Computed values

Compound & System & Functional & Remark & Result \\
\hline
bare α-Al2O3(0001) & surface Al atom (bonded to 3 O, and to N of the adsorbate; 0.4 Å above the adsorbate-free surface's top heavy atom; Al-O 1.73 to 1.75 Å, Al-adsorbate N 1.94 Å) beside intact adsorbed Ta(NMe2)5, coverage 0.73 per nm² & PBEsol ΔSCF on r²SCAN+rVV10 geometries & its lab check passed, but had no case like this; partly dissociated, with a bond stretched by over 18%; at best metastable, as a reacted form is lower & Al 2p3/2 binding energy shift relative to the substrate peak -0.93 eV \\
AlN(0001), with three F for every four top Al atoms & Al atom (bonded to 3 C, and to F of the surface) of intact adsorbed AlMe3, coverage 1.00 per nm² & PBEsol ΔSCF on r²SCAN+rVV10 geometries & not checked against measurements; the slab has an unscreened polarization field; a bond of the surface opens & Al 2p3/2 core-level shift vs. Al bonded to 3 C in gas-phase Al(CH3)3 1.29 eV \\